Ba2InBiO6 [Fm-3m] by PBEsol => bulk modulus 127 GPa